DFT results

## Cs2Rb2Na8AsP3 (Fmm2)
HSE06 results
alloy formation enthalpy from the Pmm2 parent compounds CsRbNa4As2 and CsRbNa4P2: 0.281 meV atom⁻¹

## Cs2Rb2Na8As3P (Fmm2)
r2SCAN+D3(BJ) results
remark: doubtful: it includes the strain energy of another functional's geometry
alloy formation enthalpy from the Pmm2 parent compounds CsRbNa4As2 and CsRbNa4P2: 0.117 meV atom⁻¹

## CsRbNa4AsP (C2)
r2SCAN+D3(BJ) results
remark: doubtful: it includes the strain energy of another functional's geometry
alloy formation enthalpy from the Pmm2 parent compounds CsRbNa4As2 and CsRbNa4P2: 0.054 meV atom⁻¹